bare Ru(0001) vs. methylated amorphous SiO2 standing in for SiOCH, σ(Si-CH3) = 2.8 nm⁻², σ(OH) = 1.4 nm⁻², initial uptake of bis(ethylcyclopentadienyl)ruthenium after the inhibitor butylamine (100 Pa; a full layer wherever it stays), precursor pressure of 10 Pa; transition-state theory on optB88-vdW//r2SCAN+rVV10 (no better than guessing on published processes) (remark: r2SCAN+rVV10 missed its lab check on sticking probabilities; first steps on ideal surfaces, not a film's selectivity; one patch of a glass that a learned potential made; the slab may have a lower form; this approach missed its lab check on selectivity; uptake on Ru(0001) is rough; uptake on SiOCH may be too high); base-10 logarithm of the uptake rate on Ru(0001) relative to SiOCH at 250 °C: 8.8; base-10 logarithm of the uptake rate on Ru(0001) relative to SiOCH at 350 °C: 6.6